Calculated properties

With r2SCAN meta-GGA, we obtain for CsTh2Te3 in P-3m1 an area-weighted mean surface energy from the Wulff construction of 0.35 J m⁻², a surface area fraction of the dominant form on the equilibrium crystal shape of 82 %, a flatness of the Wulff construction of 1.26, an elongation of the equilibrium morphology of 1, a degree of sphericity of the equilibrium crystal habit of 0.84 and a formation energy at a particle size of 5 nm of -1.256 eV per atom. Calculations on W25Re3GeAs in P4mm with r2SCAN meta-GGA yield an area-weighted mean surface energy from the Wulff construction of 1.00 J m⁻², a surface area fraction of the dominant form on the equilibrium crystal shape of 79 %, a flatness of the Wulff construction of 7.18, an elongation of the equilibrium morphology of 1, a degree of sphericity of the equilibrium crystal habit of 0.52 and a formation energy at a particle size of 5 nm of 0.268 eV per atom. Calculations on BaCuAs in P63/mmc with r2SCAN+rVV10 yield an area-weighted mean surface energy from the Wulff construction of 0.84 J m⁻², a surface area fraction of the dominant form on the equilibrium crystal shape of 42 %, a flatness of the Wulff construction of 1, an elongation of the equilibrium morphology of 1.04, a degree of sphericity of the equilibrium crystal habit of 0.95 and a formation energy at a particle size of 5 nm of -0.750 eV per atom. Calculations on YSc2PbN in P4/mmm (face: (0 0 1)) with r2SCAN meta-GGA yield an area-weighted mean surface energy from the Wulff construction of 1.05 J m⁻², a surface area fraction of the dominant form on the equilibrium crystal shape of 26 %, a flatness of the Wulff construction of 1.16, an elongation of the equilibrium morphology of 1, a degree of sphericity of the equilibrium crystal habit of 0.93 and a formation energy at a particle size of 5 nm of -0.976 eV per atom.